Simulation summary

| Crystal | Space group | Case | Functional | Remark | net μ_spin per cell [Bohr magnetons] |
|---|---|---|---|---|---|
| rhombohedral Ac₂SH₄ | R3̄m | neutral Vac_Ac, 49-atom simulation cell | PBEsol | doubtful | 3 |